When the 24 Ga atoms in In-Ga-Zn oxide (amorphous, 3:2:1 metal atomic ratio) (pristine, quenched model 2) is calculated with HSE06 on r2SCAN geometries (remark: such values missed their lab check; a learned potential made the glass), the mean absolute C_Q(⁷¹Ga) (all sites) is 17.7 MHz, the site-averaged magnitude of the ⁷¹Ga NMR quadrupolar coupling C_Q (16 sites with 4 O in the first coordination shell) is 20.1 MHz and the site-averaged magnitude of the ⁷¹Ga NMR quadrupolar coupling C_Q (6 sites with 5 O in the first coordination shell) is 15.0 MHz.
When polar Pca2₁ Hf0.5Zr0.5O2 with cation-site fractions of 6.25% La and 6.25% P (no applied stress, random alloy modelled by one Hf14Zr14La2P2O64 SQS, single-domain, axis convention: 1 the longest axis, 3 parallel to P on the fluorite-referenced branch) is calculated with PBEsol (remark: not checked against measurements; the polar phase is strongly distorted; a more distorted form of the stress-free polar phase is lower), the piezoelectric tensor element e31 is 0.04 C/m², the piezoelectric tensor element e32 is -3.76 C/m², the piezoelectric tensor element e15 is 0.36 C/m² and the piezoelectric tensor element e24 is 0.24 C/m².
We ran r2SCAN on HSE06 geometries on Cl_{C} in 3C-SiC [F-43m] (3C polytype, charge +2, spin 1/2, about Td symmetry, nucleus: Cl with 4 Si at 2.30 to 2.31 Å, part of the defect, 2.3 Å from the atom with the most spin) (remark: the cell is far too small for this state; the isotropic part lacks core polarization; in a test radical the isotropic part was over 25% off the all-electron value) and found that its ³⁵Cl isotropic HFCC is 95.2 MHz and its ³⁵Cl dipolar hyperfine constant T (A∥ = a_iso + 2T) is 0.00 MHz.
We ran optB88-vdW//r2SCAN+rVV10 on the reaction BuSH → C4H9S* + H* (by C-H scission; BuSH = butanethiol) on clean NiSi(010) facet (space group No. 62 in the Pnma setting, shortest lattice vector b) (1.13 nm² supercell) (remark: not checked against measurements; the slab has a lower form) and found that its energy of the adsorbed products relative to the separated reactants is -0.18 eV.
When (2,4-dimethylpentadienyl)(ethylcyclopentadienyl)ruthenium adsorbed on a full inhibitor layer of aniline (bound by aniline → C6H6N* + ½ H2; 1.9 per nm²) on bare Ru(0001) slab (lateral cell area 1.57 nm², under 10 Pa of gas) is calculated with transition-state theory on rev-vdW-DF2//r2SCAN+rVV10 (remark: not checked against measurements; with estimated vibrations), the log10(θ) at adsorption-desorption equilibrium for the intact molecule, 250 °C, reactions ignored is -7.2.
When [Co(OH)4(H2O)2]⁻(aq) (S = 0 state in an octahedral environment) is calculated with B3LYP-D4/C-PCM with no outer waters, the O–H bond length of the H with the most positive partial charge is 0.973 Å, the zero-point energy (ZPE) is 269.7 kJ mol⁻¹ and the CN of Co is 6.
When a lone rhodium adatom at a B step on Rh(111) whose edge has tantalum in every second site is calculated with RPBE (remark: the same calculation in r2SCAN+rVV10 missed its lab check on metal adatoms; the added element's arrangement is assumed), the E_ads at the step foot (vs. free atom, negative = bound) is -4.806 eV.
We ran PBE0-D3(BJ)/SMD//B3LYP-D4 on the aqueous cleavage of the Si-N bond of Si(NH2)3-NHSiH3 (a cluster model of silicon nitride) by water (helped by F⁻) (3 further explicit waters, etchant at 1 mol/L, associative path) (remark: this method missed its lab check) and found that its Gibbs free energy change from the separated reactants to the product complex at 25 °C is -17.6 kJ mol⁻¹.
We ran r2SCAN-D4//ωB97X-D3(BJ) on the gas-phase dissociative electron attachment e⁻ + RuMe4 → RuMe3 + CH3⁻ (remark: not checked against measurements) and found that its thermochemical threshold E_th(0 K) is 2.74 eV.
When polar orthorhombic Hf0.5Zr0.5O2 (space group 29) with cation-site Ba at 3.12% and compensating O vacancies on 1.56% of the O sublattice (Zr16Hf15BaO63 SQS (one configuration), (001) film, in-plane strain -2% biaxial, single domain, long axis labelled 1, polarization axis labelled 3 with its sense taken from the fluorite parent) is calculated with LDA (remark: not checked against measurements), the piezoelectric tensor element e31 is -0.64 C/m², the piezoelectric tensor element e32 is -1.80 C/m², the piezoelectric tensor element e15 is 0.00 C/m² and the piezoelectric tensor element e24 is 0.79 C/m².
When H2 adsorbed on bare Mo(110) (coverage 0.89 per nm², intact) is calculated with r2SCAN+rVV10 (remark: at best metastable, as a reacted form is lower in r2SCAN+rVV10), the shortest bond length between an H atom of the adsorbate and an Mo atom of the surface is 1.88 Å and the largest H-H bond length change upon adsorption is 0.128 Å.
When a H_{i}-Si_{B} pair in h-BN [P63/mmc] (at the measured lattice, charge 0, C3v symmetry, local vibrational mode: the only one, mainly a stretch of Si-H) is calculated with r2SCAN, the harmonic vibrational wavenumber is 2535 cm⁻¹, the harmonic wavenumber with deuterium substituted for the hydrogen atom of the defect is 1819 cm⁻¹ and the wavenumber ν̃ in the harmonic approximation (Si-30 replacing one Si-28 atom 1.44 Å away from the defect's H) is 2533 cm⁻¹.
When the aqueous cleavage of the Y-O bond of Y(OH)2(H2O)-OSi(OH)3 (a cluster model of a silicate of Y) by HF (3 further explicit waters, etchant at 1 mol/L, an alternative to the lowest path found, a path on which the metal first binds the new group) is calculated with PBE0-D3(BJ)/SMD//B3LYP-D4 (remark: this method missed its lab check; the metal has fewer neighbors than in many solids, so may react far more easily than its film; the metal may hold too few waters; ωB97M-V's barriers on metals are below measured ones; forms with a further bridge, which can be much lower, were left out), the Gibbs energy of activation at 25 °C taken as the largest increase from the reactants or any preceding minimum is 45.1 kJ mol⁻¹.
We ran B3LYP-D4/C-PCM on the first transition state in the aqueous cleavage of the Si-O bond of Si(OH)3-OSO2OH (a cluster model of SiO2 in sulfuric acid) by OH⁻ (3 further explicit waters, etchant at 1 mol/L, associative path; at this point: Si-O forms) and found that its Si-O bond distance (bond to the leaving group) is 1.729 Å, its imaginary frequency (absolute value) is 143 cm⁻¹, its forming Si–O bond distance is 2.308 Å and its angle between the forming bond and the leaving-group bond is 176 degrees.
When a Ga atom (bonded to 5 O; 2.67 Å from the defect) at interstitial H (charge -1; as a hydroxyl; nearest metals Ga at 2.5 Å, Ga at 2.6 Å, Ga at 2.6 Å, Ga at 2.7 Å and Ga at 3.0 Å) in Ga2O3 in the amorphous state is calculated with LAK on r2SCAN geometries (remark: such values missed their lab check; a learned potential made the glass; metals trap two of the electrons, and in HSE06 such forms are almost never as stable as charge +1), the ⁷¹Ga quadrupole coupling C_Q (eQV_zz/h) is -15.5 MHz.
We ran RPBE at r2SCAN's lattice on a N_{i}-H_{i} pair in hexagonal GaN (charge 0, C1 symmetry, local vibrational mode: the 2nd highest of 8, a bend or wag of H across its bond to N) and found that its harmonic vibrational wavenumber is 1429 cm⁻¹.
We ran r2SCAN+rVV10 on boron-doped zinc blende AlN, 16.7 at.% on the cation sublattice (cell and ions relaxed to zero stress, single Al40B8N48 SQS cell) and found that its effective coordination number of Al is 4.0, its d_mean(Al), bond length is 1.877 Å, its effective coordination number of B is 3.9, its d_mean(B), bond length is 1.655 Å, its effective coordination number of N is 3.7 and its d_mean(N), bond length is 1.817 Å.
We ran ωB97M(2)//PBE0-D3(BJ) on the gas-phase reaction AlMe2(OiPr) + NH3 → AlMe(NH2)(OiPr) + CH4 (remark: not checked against measurements) and found that its enthalpy of reaction at 298 K is -92.7 kJ mol⁻¹.
When the gas-phase bond fission of ReF5 yielding ReF4 + F is calculated with CCSD(T)//ωB97X-D3(BJ) (remark: not checked against measurements), the 0 K bond dissociation energy is 3.98 eV.
We ran ωB97M(2)//PBE0-D3(BJ) on the gas-phase reaction Pt(CO)3(SMe2) → Pt(CO)2(SMe2) + CO (remark: not checked against measurements) and found that its bond dissociation enthalpy, ΔH_298 is 62.2 kJ mol⁻¹.
We ran B2GP-PLYP-D3(BJ)//ωB97X-D3(BJ) on the gas-phase dissociation SiH3(vinyl) → SiH2(vinyl) + H (remark: not checked against measurements) and found that its 0 K bond dissociation energy is 3.76 eV.
We ran r2SCAN+rVV10 on a C atom (bonded to 3 H and Hf; one of 2 alike) of gaseous bis(cyclopentadienyl)dimethylhafnium (HfCp2Me2) (isolated molecule) and found that its minimum bond distance r_min(C–H) is 1.09 Å, its largest bonded C–H distance is 1.10 Å and its C–Hf bond length is 2.24 Å.
We ran r2SCAN+rVV10 on monoclinic ZrO2 of space group P21/c doped with Gd at a 6.25% cation-site fraction and F at a 3.12% anion-site fraction (cell and ions relaxed to zero stress, single Zr30Gd2O62F2 SQS cell) (remark: not checked against measurements) and found that its mean electronic dielectric constant is 4.78.
When C_{Si} in hafnon (HfSiO4) is calculated with r2SCAN with HSE06 band edges (remark: a further charge may be stable), the highest stable defect charge state is 0.00 e and the lowest stable defect charge state is -2 e.
We ran B2GP-PLYP-D3(BJ)//ωB97X-D3(BJ) on the TiF3⁺ + NH2⁻ channel in the electron-impact ion-pair dissociation of gas-phase TiF3(NH2) (remark: not checked against measurements) and found that its thermochemical threshold E_th(0 K) is 12.26 eV.
We ran r2SCAN+rVV10 on a 2-atom Ni cluster on θ-TaN(0001) with a full layer of NH in the sites of the next N (without surface reaction) (remark: this method missed its lab check; rests on an intact structure that is metastable against reacting with the surface; the slab's magnetism may be an artefact; an idealized termination) and found that its energy of the heaped or upright form less the flat-lying form is -0.01 eV.
When polar orthorhombic (Pca21) HfO2 with Si on 6.25% of the cation sites (stress-free, one quasi-random Hf30Si2O64 cell, uniform polarization reversal with the polar and spacer layers swapping roles) is calculated with r2SCAN+rVV10, the average displacement of the anions with respect to the cations is 0.444 Å and the average dynamical charge per anion along the switching path is -1.92 e.
We ran ωB97M-V/SMD//B3LYP-D4 on the aqueous cleavage of the Ge-O bond of Ge(OH)3-OSiH3 (a cluster model of SiGe's oxide) by two HF (with 3 extra water molecules treated explicitly, 1 mol L⁻¹ preassembled etchant, via an associative pathway) (remark: this method missed its lab check) and found that its ΔE(IM3, adduct) relative to separated reactants is -67.9 kJ mol⁻¹, its electronic energy ΔE of transition state 4 (H transfer) with respect to the free reactants is -54.3 kJ mol⁻¹, its relative electronic energy of intermediate 4 (adduct, separated reactants = 0) is -66.4 kJ mol⁻¹, its ΔE_elec(separated reactants → TS5, Ge–O bond breaking) is -55.8 kJ mol⁻¹ and its relative electronic energy of the product complex (separated reactants set to zero) is -72.9 kJ mol⁻¹.
We ran r2SCAN+rVV10 on the reaction HfCp(NMe2)3 → C11H22HfN3* + H* (by C-H scission; HfCp(NMe2)3 = (cyclopentadienyl)tris(dimethylamido)hafnium) at a full inhibitor layer of 3-hexyne (bound by hexyne → C6H9* + ½ H2; 3.4 per nm²) on bare W(110) slab (1.48 nm² supercell) (remark: not checked against measurements; a product has no bond to the surface, and might desorb) and found that its energy of the adsorbed products relative to the separated reactants is 0.31 eV.
When the isolated neutral Na–Cs diatomic system (lowest-energy state found, μ > 0 for Cs(δ+) polarity) is calculated with scalar-relativistic r2SCAN, the dipole moment with the atoms 0.2 Å apart is 5.07 D, the dipole moment with the atoms 0.25 Å apart is 3.62 D, the dipole moment with the atoms 0.3 Å apart is 0.96 D, the dipole moment with the atoms 0.4 Å apart is -1.90 D, the dipole moment with the atoms 0.45 Å apart is -2.14 D and the dipole moment with the atoms 0.5 Å apart is -0.28 D.
When a free-standing (111) nanofilm (thickness 1.33 nm) of cubic Ir [Fm-3m] (decomposed using atomic-sphere projections, conduction along [10-1] at 300 K, film of 6 atomic planes) is calculated with r2SCAN, the relative contribution of atomic layer 1 from the top to the ballistic conductance is 19.5 %, the relative contribution of atomic layer 2 from the top to the ballistic conductance is 16.4 % and the relative contribution of atomic layer 3 from the top to the ballistic conductance is 14.1 %.
We ran ωB97M-V//ωB97X-D3(BJ) on the gas-phase dissociation Rh(allyl)⁻ → Rh⁻ + allyl (remark: not checked against measurements; an atom's spin-orbit lowering may be too small; more diffuse functions might bind the anion more) and found that its ΔE_diss(0 K) is 2.15 eV.